First-principles data

## ordered MnSe1.5S0.5 (space group Pm)
r2SCAN+rVV10 results
C44: 11.8 GPa
C55: 11.2 GPa
C66: 45.3 GPa
C15: 6.0 GPa
C25: -5.9 GPa
C35: 0.0 GPa